Relaxed structures from a DFT study of one impact of a neutral 15 eV Ar atom on initially bare W(110), after adding 14.2 F per nm²; incident along the normal, on a line that passes 1.68 Å from F 1.6 Å above the top and 1.37 Å from F 1.3 Å above the top

They can include metastable forms, forms that only their symmetry keeps from distorting, and reference structures, such as a clean host or a free molecule. Many lattices were held, and may come from another functional. Learned potentials proposed many of the starting structures, and made any amorphous part.

A slab (26 F and 130 W atoms), relaxed in r2SCAN with the first 26 atoms held:
156
Lattice="-2.8595 13.4799 0 -11.9147 -8.0879 0 0 0 24.6" pbc="T T F"
W -10.008 -4.718 2
W -12.391 -3.37 2
W -7.149 -3.37 2
W -9.532 -2.022 2
W -4.289 -2.022 2
W -11.915 -0.674 2
W -6.672 -0.674 2
W -1.43 -0.674 2
W -9.055 0.674 2
W -3.813 0.674 2
W -11.438 2.022 2
W -6.196 2.022 2
W -0.953 2.022 2
W -13.821 3.37 2
W -8.578 3.37 2
W -3.336 3.37 2
W -10.962 4.718 2
W -5.719 4.718 2
W -13.344 6.066 2
W -8.102 6.066 2
W -2.86 6.066 2
W -10.485 7.414 2
W -5.243 7.414 2
W -7.625 8.762 2
W -2.383 8.762 2
W -4.766 10.11 2
W -8.577 -4.041 4.146
W -13.344 -1.345 4.146
W -8.101 -1.345 4.146
W -2.858 -1.346 4.146
W -12.867 1.35 4.146
W -7.624 1.351 4.146
W -2.382 1.351 4.146
W -12.39 4.047 4.145
W -7.148 4.047 4.146
W -1.905 4.047 4.146
W -11.914 6.743 4.145
W -6.671 6.743 4.146
W -6.195 9.439 4.146
W -11.438 -5.397 4.152
W -10.961 -2.701 4.152
W -5.719 -2.701 4.152
W -10.485 -0.005 4.152
W -5.242 -0.005 4.152
W -10.008 2.691 4.152
W -4.766 2.691 4.152
W -9.532 5.387 4.152
W -4.289 5.387 4.152
W -9.055 8.083 4.152
W -3.813 8.083 4.152
W -3.336 10.779 4.152
W -2.859 13.475 4.152
W -9.999 -4.728 6.4
W -12.394 -3.364 6.387
W -7.151 -3.364 6.387
W -9.523 -2.032 6.4
W -4.28 -2.032 6.4
W -11.917 -0.669 6.387
W -6.675 -0.668 6.387
W -1.433 -0.668 6.387
W -9.046 0.664 6.4
W -3.804 0.663 6.399
W -11.441 2.028 6.387
W -6.199 2.028 6.386
W -0.956 2.028 6.387
W -13.812 3.36 6.4
W -8.57 3.36 6.4
W -3.327 3.36 6.4
W -10.964 4.724 6.386
W -5.722 4.724 6.386
W -13.335 6.055 6.399
W -8.093 6.056 6.4
W -2.851 6.056 6.4
W -10.488 7.42 6.387
W -5.245 7.42 6.387
W -7.616 8.752 6.4
W -2.374 8.752 6.4
W -4.768 10.115 6.388
W -11.455 -5.393 8.601
W -10.979 -2.696 8.602
W -5.736 -2.695 8.603
W -10.502 -0.001 8.603
W -5.26 0 8.603
W -0.018 0 8.603
W -10.026 2.696 8.603
W -4.784 2.695 8.601
W -9.55 5.393 8.603
W -4.307 5.392 8.603
W -9.072 8.088 8.602
W -3.829 8.087 8.604
W -3.353 10.785 8.604
W -8.561 -4.076 8.672
W -13.328 -1.381 8.673
W -8.085 -1.38 8.672
W -2.843 -1.38 8.672
W -12.851 1.315 8.671
W -7.609 1.315 8.671
W -2.367 1.315 8.671
W -12.375 4.012 8.672
W -7.133 4.012 8.671
W -1.89 4.011 8.673
W -11.898 6.708 8.671
W -6.656 6.708 8.672
W -6.178 9.403 8.672
W -10.037 -4.693 10.725
W -9.562 -1.998 10.728
W -4.319 -1.998 10.727
W -9.082 0.697 10.726
W -3.841 0.696 10.725
W -13.85 3.395 10.726
W -8.608 3.393 10.725
W -3.368 3.393 10.726
W -13.374 6.089 10.726
W -8.133 6.09 10.726
W -2.892 6.088 10.73
W -7.655 8.786 10.725
W -2.411 8.785 10.726
W -12.265 -3.477 10.948
W -6.069 1.912 10.95
W -7.02 -3.477 10.951
W -11.785 -0.783 10.953
W -6.543 -0.781 10.954
W -1.301 -0.778 10.955
W -11.311 1.912 10.95
W -0.824 1.914 10.951
W -10.834 4.613 10.953
W -5.595 4.611 10.95
W -10.358 7.308 10.953
W -5.115 7.304 10.953
W -4.637 10.002 10.951
F -9.611 -6.089 12.213
F -9.154 -3.397 12.221
F -8.643 -0.701 12.211
F -3.402 -0.699 12.209
F -13.426 1.999 12.216
F -8.199 1.997 12.221
F -2.954 1.997 12.218
F -12.932 4.694 12.211
F -7.7 4.689 12.21
F -2.481 4.684 12.219
F -7.235 7.392 12.215
F -1.988 7.391 12.215
F -6.761 10.084 12.218
F -12.407 -4.892 12.534
F -11.956 -2.202 12.535
F -6.696 -2.202 12.536
F -11.461 0.497 12.536
F -6.208 0.505 12.536
F -0.984 0.506 12.537
F -10.972 3.19 12.534
F -5.74 3.189 12.534
F -10.51 5.892 12.536
F -5.28 5.885 12.536
F -10.023 8.592 12.535
F -4.787 8.585 12.535
F -4.309 11.278 12.536

A slab after an impact (26 F and 130 W atoms), relaxed in r2SCAN with the first 26 atoms held:
156
Lattice="-2.8595 13.4799 0 -11.9147 -8.0879 0 0 0 24.6" pbc="T T F"
W -10.008 -4.718 2
W -12.391 -3.37 2
W -7.149 -3.37 2
W -9.532 -2.022 2
W -4.289 -2.022 2
W -11.915 -0.674 2
W -6.672 -0.674 2
W -1.43 -0.674 2
W -9.055 0.674 2
W -3.813 0.674 2
W -11.438 2.022 2
W -6.196 2.022 2
W -0.953 2.022 2
W -13.821 3.37 2
W -8.578 3.37 2
W -3.336 3.37 2
W -10.962 4.718 2
W -5.719 4.718 2
W -13.344 6.066 2
W -8.102 6.066 2
W -2.86 6.066 2
W -10.485 7.414 2
W -5.243 7.414 2
W -7.625 8.762 2
W -2.383 8.762 2
W -4.766 10.11 2
W -8.577 -4.041 4.146
W -13.343 -1.345 4.144
W -8.102 -1.345 4.146
W -2.859 -1.346 4.143
W -12.866 1.351 4.145
W -7.625 1.351 4.147
W -2.383 1.351 4.143
W -12.389 4.047 4.145
W -7.149 4.047 4.147
W -1.905 4.048 4.143
W -11.913 6.743 4.146
W -6.673 6.742 4.146
W -6.196 9.438 4.145
W -11.437 -5.395 4.151
W -10.959 -2.699 4.151
W -5.72 -2.701 4.152
W -10.483 -0.003 4.153
W -5.244 -0.004 4.151
W -10.007 2.693 4.154
W -4.767 2.692 4.151
W -9.531 5.388 4.154
W -4.29 5.388 4.15
W -9.055 8.083 4.153
W -3.813 8.084 4.15
W -3.336 10.78 4.15
W -2.859 13.476 4.15
W -9.998 -4.727 6.402
W -12.394 -3.362 6.385
W -7.154 -3.364 6.39
W -9.522 -2.031 6.403
W -4.281 -2.034 6.396
W -11.916 -0.667 6.387
W -6.679 -0.668 6.389
W -1.433 -0.668 6.383
W -9.046 0.665 6.406
W -3.805 0.663 6.393
W -11.441 2.03 6.389
W -6.203 2.028 6.389
W -0.956 2.029 6.383
W -13.812 3.361 6.398
W -8.569 3.361 6.406
W -3.329 3.36 6.393
W -10.964 4.725 6.39
W -5.726 4.724 6.388
W -13.335 6.057 6.4
W -8.093 6.056 6.405
W -2.851 6.057 6.394
W -10.489 7.42 6.391
W -5.248 7.419 6.386
W -7.617 8.75 6.402
W -2.374 8.753 6.396
W -4.771 10.115 6.385
W -11.459 -5.391 8.602
W -10.98 -2.695 8.604
W -5.737 -2.699 8.598
W -10.504 0.001 8.605
W -5.262 -0.002 8.594
W -0.02 0.002 8.6
W -10.027 2.696 8.608
W -4.785 2.698 8.591
W -9.55 5.39 8.608
W -4.307 5.392 8.594
W -9.073 8.086 8.606
W -3.832 8.088 8.596
W -3.355 10.785 8.597
W -8.565 -4.073 8.683
W -13.33 -1.377 8.665
W -8.088 -1.377 8.687
W -2.844 -1.38 8.661
W -12.855 1.317 8.668
W -7.612 1.32 8.689
W -2.37 1.32 8.657
W -12.379 4.013 8.673
W -7.135 4.015 8.687
W -1.892 4.015 8.662
W -11.902 6.71 8.678
W -6.659 6.708 8.682
W -6.181 9.403 8.673
W -10.05 -4.692 10.738
W -9.576 -1.994 10.745
W -4.325 -1.998 10.724
W -3.843 0.713 10.711
W -13.856 3.397 10.729
W -3.364 3.404 10.723
W -13.384 6.095 10.733
W -2.89 6.097 10.724
W -7.658 8.795 10.741
W -2.415 8.793 10.726
W -9.103 0.704 10.751
W -8.625 3.403 10.755
W -8.143 6.098 10.751
W -11.8 -0.78 10.949
W -6.527 -0.769 10.946
W -1.307 -0.777 10.942
W -11.325 1.915 10.949
W -6.048 1.928 10.942
W -10.847 4.613 10.95
W -5.572 4.617 10.945
W -5.105 7.31 10.947
W -4.634 10.003 10.949
W -12.273 -3.476 10.951
W -7.014 -3.466 10.952
W -0.837 1.92 10.95
W -10.356 7.312 10.952
F -9.664 -6.087 12.235
F -9.184 -3.398 12.234
F -8.752 -0.701 12.248
F -3.36 -0.694 12.162
F -13.447 1.999 12.224
F -2.916 2.002 12.205
F -12.974 4.694 12.221
F -2.456 4.697 12.212
F -7.281 7.403 12.244
F -1.975 7.393 12.206
F -6.781 10.104 12.238
F -8.287 2.001 12.257
F -7.803 4.701 12.258
F -12.413 -4.89 12.536
F -7.203 -4.876 12.534
F -11.954 -2.198 12.535
F -6.741 -2.167 12.533
F -11.473 0.501 12.535
F -6.289 0.531 12.529
F -0.976 0.499 12.533
F -11.013 3.196 12.534
F -5.803 3.221 12.531
F -10.549 5.899 12.533
F -5.319 5.903 12.531
F -4.826 8.595 12.535
F -4.309 11.282 12.532
